- gaseous TaF(OH), name: fluoro(hydroxo)tantalum: binary-encounter-Bethe (BEB) theory on G0W0 levels//ωB97X-D3(BJ) (remark: not checked against measurements; a ground state's spin is unsure) electron-impact ionization rate coefficient (Maxwellian electrons, kT = 2 eV) 8.4e-16 m³/s, electron-impact ionization rate coefficient (Maxwellian electrons, kT = 3 eV) 4.3e-15 m³/s, electron-impact ionization rate coefficient (Maxwellian electrons, kT = 5 eV) 1.9e-14 m³/s, electron-impact ionization rate coefficient (Maxwellian electrons, kT = 10 eV) 7.6e-14 m³/s
- zircon-type HfO₄Si, titanium–phosphorus complex (TiHf–PSi), charge 0, spin 1/2, about C2v symmetry, nucleus: Hf with 8 O at 2.11 to 2.27 Å, 3.71 Å from the atom with the most spin, mean of 2 alike: r2SCAN on HSE06 geometries net spin on the atom (in its Voronoi cell) 0.005 electrons
- MgAl2O4 spinel (Fd-3m), Si on Mg's site: hybrid DFT (HSE06) (remark: the host's gap may be too narrow) transition level above valence band (+2/0) 6.12 eV, transition level below conduction band (+2/0) 1.06 eV
- single Bi adatom at a square-microfacet (A-type) step on the Ag(111) surface: r2SCAN+rVV10 (remark: this method missed its lab check on barriers) hopping barrier on the upper terrace 0.070 eV, hopping barrier along the step's foot 0.328 eV, barrier for descending the step by a hop, from its upper edge 0.621 eV, Ehrlich-Schwoebel barrier by a hop (descent saddle less terrace saddle) 0.486 eV, barrier for descending the step by exchange, from its upper edge 0.096 eV, Ehrlich-Schwoebel barrier by exchange (descent saddle less terrace saddle) -0.039 eV
- polar orthorhombic (Pca21) HfO2 with Sr on 6.25% of the cation sites and compensating vacancies on 3.12% of the O sites, (001) film at -2% biaxial strain, one quasi-random Hf30Sr2O62 cell, uniform polarization reversal with the polar and spacer layers swapping roles: DFT-PBEsol (remark: the same calculation in r2SCAN+rVV10 missed its lab check; real films switch at far lower fields) intrinsic coercive field from the path's steepest slope (forward) 9.6 MV/cm, intrinsic coercive field from the path's steepest slope (backward) 3.2 MV/cm
- ferroelectric orthorhombic HfO₂, yttrium–strontium complex (YHf–SrHf), q = 0, S = 1/2, approximately C1 symmetry: DD-PBE0 on HSE06 geometries (remark: a lower, rearranged state exists; the electron may be partly the host's own) net spin on all the Hf atoms -0.03 electrons, net spin on all the O atoms 1.03 electrons, net spin on all the Sr atoms 0.00 electrons, net spin on all the Y atoms 0.00 electrons
- N₂TaTi (I4₁/amd), vacancy-mediated migration of palladium, alloy with ordered site occupancy, diffusing atom at a N lattice site, forming a pair with a missing N atom: PBEsol on r2SCAN geometries (remark: the same calculation in r2SCAN missed its lab check) activation energy of diffusion at a fixed vacancy concentration 2.34 eV
- reaction SiN(CH3)2* + H* → HN(CH3)2* + Si* on Si-terminated ZrSi2(021) (axes c < a < b): harmonic transition-state theory on RPBE//rev-vdW-DF2 (remark: the saddle is only one stage's, and another may be higher; DFT didn't follow the whole path) log10 of the forward rate constant in s⁻¹ (200 °C, per site at unit coverages) -8.4, log10 of the forward rate constant in s⁻¹ (300 °C, per site at unit coverages) -4.9, log10 of the forward rate constant in s⁻¹ (400 °C, per site at unit coverages) -2.3, log10 of the backward rate constant in s⁻¹ (300 °C, per site at unit coverages) 4.0
- the reaction Sc(MeCp)3* → Sc(cyclo[C(CH2)CHCHCHCH])(MeCp)2* + H* on Al/Sc-terminated Al3Sc(111) precovered with 6.9 H per nm², 2.03 nm² cell: harmonic transition-state theory on RPBE//rev-vdW-DF2 (remark: the surface itself rearranges; the barrier may be too high, as the path starts above the reactants' lowest state; the search may have missed a lower arrangement of the layer; may be too fast, as any rise to the separated fragments isn't counted; the reactant is unbound in this method, so this means little) log10 of the forward rate constant in s⁻¹ (200 °C) -1.9, log10 of the forward rate constant in s⁻¹ (300 °C) 0.7, log10 of the forward rate constant in s⁻¹ (400 °C) 2.5
- polar o-Hf₀.₇₅Zr₀.₂₅O₂ with 6.25% of the cations replaced by Si, fully relaxed, one Hf₂₃Zr₇Si₂O₆₄ special quasirandom structure (SQS), single-domain, x_1 along the long axis and x_3 along P, with P referenced to fluorite: hybrid DFT (HSE06) (remark: not checked against measurements) piezoelectric constant e33 -2.60 C/m², piezoelectric constant e31 -3.57 C/m², piezoelectric constant e32 -1.75 C/m², piezoelectric constant e15 -0.78 C/m², piezoelectric constant e24 0.49 C/m²
- elementary step MoF₅* → MoF₄* + F* on tetragonal MoSi₂(112) (Si termination) with CH₃ pre-adsorbed at 6.5 per nm², surface cell area 1.24 nm²: rev-vdW-DF2 (remark: this method missed its lab check on clean surfaces' barriers; the layer has a lower arrangement that the search missed; the saddle has no imaginary mode on a rigid slab; the surface itself rearranges; the layer rearranges into a higher form than its reference, and a lower one may exist; may include a further rebuilding of the surface) energy of the transition state relative to the gas-phase reactant -0.67 eV, energy of the transition state less that on the clean surface, both relative to the gas 1.92 eV
- Ga₂O₃ in the amorphous phase, O atom (bonded to 3 Ga at 1.82 to 1.93 Å) (the lower in coupling of 2 such), non-defective cell, melt-quench realization 7: LAK on r2SCAN geometries (remark: such values missed their lab check; a learned potential made the glass) quadrupole coupling C_Q of ¹⁷O 3.32 MHz
- Ta₃N₅ glass, one He atom, at rest in the lowest-energy site of one cell, centered 2.39 Å from the nearest atom of the pristine glass, shortest contact He–N 2.46 Å: r2SCAN+rVV10 (remark: a learned potential made the glass; bonds of the glass change; counted from a lower form of the glass) Bader charge of He -0.04 e, largest displacement of an atom of the glass 0.91 Å, strain energy of the glass 0.03 eV
- clean CoSi₂(111) surface with Si–Co–Si trilayer termination, surface Co atom (bonded to 7 Si, and to Ga of the adsorbate; 0.6 Å below the adsorbate-free surface's top heavy atom) beside reacted GaCl3 (split into Cl2Ga (on Co and Si) and Cl (on Co and Si)), areal coverage of 0.91 per square nanometer: RPBE ΔSCF on r2SCAN+rVV10 geometries (remark: its lab check passed, but had no case like this; other products may be lower) core-level Co 2p3/2 binding-energy shift (relative to the substrate's own line) -0.06 eV
- otherwise clean GaAs(111)B-2×2, reaction C2H5* → H* + C2H4(g) (β-hydride elimination; the group's β H atom goes to a surface As atom that is bonded to its site) at two atoms of one trimer (As-C2H5 and bare As), 1.66 nm² cell: RPBE//r2SCAN+rVV10 (remark: not checked against measurements; a higher saddle may lie on the way; other bonds change too; the forward barrier counts from a state in which a bond has already changed; the saddle covers only part of the step; the surface rearranged as it relaxed) activation barrier (from the start of the path) 1.57 eV, reverse barrier (from the adsorbed products) 0.60 eV
- amorphous In-Ga-Zn oxide (In:Ga:Zn = 4:1:1), In atom (with a share of the trapped electrons; neighbours O at 2.10, 2.14 and 2.41 Å; nearest metal Zn at 2.80 Å; 1.52 Å from the defect) at an O vacancy (charge 0; the missing O was bonded to 3 In and 2 Zn; nearest metals In at 1.5 Å, In at 2.3 Å, In at 2.4 Å, Zn at 2.4 Å and Zn at 2.5 Å): DFT (r2SCAN) (remark: such values missed their lab check, which had only other elements; a learned potential made the glass) quadrupole coupling C_Q of ¹¹⁵In 421 MHz, field-gradient asymmetry η 0.51
- amorphous InGaZnO_x (In/Ga/Zn molar ratio 2/1/2), In atom (neighbours O at 2.15, 2.18, 2.19, 2.20, 2.22 and 2.41 Å; nearest metal In at 3.09 Å), non-defective cell, melt-quench realization 7: LAK ΔSCF on r2SCAN geometries (remark: not checked against measurements; a learned potential made the glass) core-level In 3d binding-energy shift (relative to its element's mean in the defect-free film) 0.35 eV
- α-cristobalite SiO2(101) with 4.9 single silanols per nm², reaction O-SbBr2* + H2O → O-SbBr(OH)* + HBr (co-reactant's ligand exchange; following O-H* + SbBr3 → O-SbBr2* + HBr; the grafted Sb is bonded to one O of the surface), 1.63 nm² cell: transition-state theory on rev-vdW-DF2//r2SCAN+rVV10 (remark: r2SCAN+rVV10 missed its lab check on barriers; a barrierless path may exist; a lower path may exist; the products lie above the transition state) log10 of the rate constant of crossing the barrier in s⁻¹ (from the adsorbed state, 300 °C) 5.5, log10 of the rate constant of crossing the barrier in s⁻¹ (from the adsorbed state, 400 °C) 6.4
- adsorbate-free InP(111)A in its (2×2) phase, reaction Zn(CH3)2(g) → ZnCH3* + CH3* (dissociative adsorption; ZnCH3 goes to the P atom and CH3 to the In atom) at two bonded surface atoms (bare In and bare P), 1.80 nm² surface cell: rev-vdW-DF2//r2SCAN+rVV10 (remark: not checked against measurements) adsorption energy before reaction (negative if bound) -0.39 eV, reaction energy (from the separated reactants to the product) -1.45 eV
- Hf(N(CH3)2)4 adsorbed on Si-terminated HfSi(210) (axes b < c < a): rev-vdW-DF2 longest C-N bond length within the adsorbate 1.49 Å
- bixbyite O₃Y₂, iron at the yttrium position (FeY), 6-fold O-coordinated Y site, mean distance 2.28 Å, total magnetic moment 4 μB for q = +1 and 5 μB for q = 0: DD-r2SCAN (remark: such values missed their lab check) relaxation energy (charge +1, from the geometry of charge 0) 0.99 eV, Huang Rhys factor (charge +1, from the geometry of charge 0) 22, effective phonon energy (charge +1, along the +1/0 configuration coordinate) 38 meV, relaxation energy (charge 0, from the geometry of charge +1) 1.31 eV, Huang Rhys factor (charge 0, from the geometry of charge +1) 31, effective phonon energy (charge 0, along the +1/0 configuration coordinate) 38 meV
- S impurity at the Sigma 3 (112) symmetric tilt boundary about [1-10] in bcc W, 0.74 nm² per solute atom: DFT-PBEsol (remark: the same calculation in r2SCAN missed its lab check) segregation energy from a substitutional site in bulk W (negative if bound) (most stable site) -0.55 eV
- Si–N bond cleavage in SiF₃-NHSi(CH₃)₃ (a cluster model of SiCN) by OH⁻ in aqueous solution, 3 added explicit waters, c(etchant) = 1 mol/L, along the associative path: r2SCAN-D4/SMD//B3LYP-D4 (remark: this method missed its lab check) Gibbs energy of the reactant complex relative to the separated reactants (25 °C) 26.0 kJ/mol, Gibbs energy of the first transition state relative to the separated reactants (Si-O forms and H transfer, 25 °C) 28.8 kJ/mol, Gibbs energy of the first intermediate relative to the separated reactants (adduct, 25 °C) -60.2 kJ/mol, Gibbs energy of the second transition state relative to the separated reactants (H transfer, 25 °C) -20.6 kJ/mol, Gibbs energy of the second intermediate relative to the separated reactants (adduct, 25 °C) -26.7 kJ/mol, Gibbs energy of the third intermediate relative to the separated reactants (adduct, 25 °C) -40.0 kJ/mol
- pristine Ru(0001), band of the antisymmetric C-H stretch of CH3 bonded to Si (2 modes per cell) at the reacting site after the step SiHMe3 → SiMe3* + H*, cell area 1.0 nm²: DFT-PBEsol (remark: such values missed their lab check in r2SCAN+rVV10; the product may have lower forms) harmonic wavenumber (intensity-weighted mean) 3036 cm-1
- polar orthorhombic (Pca21) HfO2 with Ba on 6.25% of the cation sites and compensating vacancies on 3.12% of the O sites, (001) film at -2% biaxial strain, one quasi-random Hf30Ba2O62 cell, single domain, axis 1 the long one and 3 along the polarization as counted from fluorite: r2SCAN+rVV10 clamped-ion piezoelectric constant e33 0.56 C/m², internal-strain part of the piezoelectric constant e33 -1.50 C/m², clamped-ion elastic constant C33 433 GPa
- monoclinic O₂Zr, technetium at the zirconium position (TcZr), μ_tot(q = +3) = 0 μB, μ_tot(q = +2) = 1 μB: DFT (r2SCAN) (remark: such values missed their lab check) emission width at 0 K (electron capture at charge +3) 0.50 eV
- clean aluminum (111) surface, ordered monolayer of the alcohol C4H10O (R-OH → RO* + ½ H2, R = butyl), 4.84 molecules/nm², 1 per cell: rev-vdW-DF2 number of gauche bonds in the tails 0 per cell, mean number of bonds to the surface 2 per molecule, mean bond length from the molecule's O to the surface's Al 1.95 Å
- interface-adjacent O interstitial in the Al₂SiO₅/GaN(0001) heterostructure, 3.1 Å into the amorphous Al2SiO5 from interface 2, the N face, (000-1), of GaN against Al2SiO5, bonded to 1 Al + 1 O at charge +1, bonded to 1 Al + 1 Si at charge -2: hybrid DFT (HSE06) (remark: one site in one model; a metastable level; the defect moves or rebonds away from this site; this method missed its lab check; includes rebonding) mass-weighted displacement ΔQ between the charge states (0/-1) 19.0 amu^½ Å
- 4H-SiC (P63mc), F on C's site next to interstitial F, on the quasi-cubic site of C, net spin 1 μB at charge +1 and 0 μB at charge 0: DFT (r2SCAN) (remark: such barriers missed their lab check, and real ones can be far lower) classical capture barrier from the configuration-coordinate curves (electron capture at charge +1) 0.09 eV, Marcus capture barrier (electron capture at charge +1) 0.08 eV
- AlN(0001) surface with three F atoms per four surface Al atoms, surface Al atom (bonded to F and 3 N; 1.7 Å below the adsorbate-free surface's top heavy atom) beside intact adsorbed NH3, areal coverage of 1.00 per square nanometer: PBEsol ΔSCF on r2SCAN+rVV10 geometries (remark: its lab check passed, but had no case like this; the slab has an unscreened polarization field; the slab's own field lowers the top's lines by roughly 0.55 eV against the substrate's; its calibration, in a metal, may not carry over; a bond of the surface opens) core-level Al 2p3/2 binding energy (from the vacuum level of the adsorbate-free surface, calibrated to one measured line) 79.66 eV
- SiTi (Pnma), rhenium at the silicon position (ReSi): optB86b-vdW on r2SCAN geometries (remark: not checked against measurements) solution energy (against bulk Re and bulk Si) 2.40 eV
- wurtzite BeO (P6₃mc), lithium–lithium complex (LiBe–LiBe), ground-state configuration in each charge state: HSEsol (remark: its two charges lie on unlike sites or axes; not checked against measurements) transition level above valence band (0/-1) 1.04 eV, pressure coefficient of the transition level's height above the valence band (0/-1) -9 meV/GPa, pressure coefficient of the transition level's depth below the conduction band (0/-1) 59 meV/GPa